First-principles data

Crystal  Space group  Method  Bulk elastic modulus [GPa]
In2Cu5  Cccm  DFT-PBEsol  122